Calculated properties

DFT-HSE06 predicts that Mo3Cu (space group P2/m) has a V/N of 14.7 A^3/atom.